Computed values

InGaAs2, N migration by the interstitial mechanism, ordered zinc-blende, charge 0, unpaired electrons: 1; HSE (remark: In r2SCAN, at the highest saddle, a mostly filled level lies 0.45 eV above the host's conduction edge, so with that method's gap the defect may not hold this charge there); diffusion barrier in the (0 0 1) plane 0.80 eV
wurtzite aluminium nitride, migration of the Au interstitial, singly positive; r²SCAN; migration energy in the (0 0 1) plane 1.15 eV; 3D migration energy E_m (upper bound) 1.41 eV